DD-RSH-CAM gives cadmium replacing aluminum in Y3Al5O12 garnet (on the 16a site with 6 O neighbours at a mean 1.92 Å) a shortest Cd–O bond length, q = +1 of 2.11 Å, a Δr(Cd) from the lattice site, q = +1 of 0.00 Å, a shortest Cd–O bond length, q = 0 of 2.12 Å, a Δr(Cd) from the lattice site, q = 0 of 0.00 Å, a shortest Cd–O bond length, q = -1 of 2.21 Å and a Δr(Cd) from the lattice site, q = -1 of 0.00 Å.